DFT-PBEsol gives the (11-20) surface of Nb3V4Sn2 in P-3m1 (6.7 Å film) a work function of 4.42 eV. vdW-DF-cx predicts that a (10-10) slab of hexagonal Au3Cu3Ga in P6_3/m, no. 176 (12.5 Å thick film) has a work function of 4.59 eV. DFT (LDA) gives a (100) slab of tetragonal Ag5Au4 in I4/mmm, no. 139 (8.6 Å thick film) a work function of 4.79 eV. DFT-r2SCAN gives a (100) slab of tetragonal Fe2NiPt in I4/mmm, no. 139 (3.6 Å thick film) a work function of 4.68 eV. DFT (LDA) gives a (100) slab of monoclinic As6CoPd in C2/m, no. 12 (8.4 Å thick film) a work function of 4.86 eV. DFT-PBEsol gives a (10-10)-oriented slab of GaIrV (~12 Å thick, indexed on the ordered crystal's axes) a work function of 4.70 eV. DFT-PBEsol predicts that a (11-20) slab of rhombohedral Al4PtRu in R-3m, no. 166 (8.3 Å thick film) has a work function of 4.53 eV. DFT-PBEsol gives the (11-20) surface of beta-Nb2C in P-31m (10.8 Å film) a work function of 3.36 eV. r²SCAN+SOC predicts that a (100) slab of tetragonal CaIrRuSi2 in I-4m2, no. 119 (4.1 Å thick film) has a work function of 4.25 eV. rev-vdW-DF2 predicts that a (11-20) slab of hexagonal ordered Hf0.5Ti0.5N in P6_3/mmc, no. 194 (7.7 Å thick film) has a work function of 3.72 eV. DFT-HSE06 predicts that a (100) slab of monoclinic Cr2N5Zr3 in C2/m, no. 12 (8.8 Å thick film) has a work function of 4.16 eV. r²SCAN+rVV10 predicts that a (110) slab of tetragonal Ga4NiTi5 in P4/mmm, no. 123 (5.9 Å thick film) has a work function of 4.20 eV. DFT-HSE06 predicts that neutral Va_Sb (site 5 of 6) in a sheet of S4Sb6Se2Te3 (30-site supercell) (remark: doubtful) has a work function of 4.64 eV. DFT-PBEsol gives a (110) slab of monoclinic Ge2La3Pt4 in C2/m, no. 12 (8.0 Å thick film) a work function of 3.44 eV. DFT-r2SCAN predicts that the (100) surface of Mg2Y2Cu in Ibam (6.4 Å film) has a work function of 2.79 eV. DFT-PBEsol gives a (100) slab of tetragonal AlAu2CaGa in P4/nmm, no. 129 (6.5 Å thick film) a work function of 3.94 eV.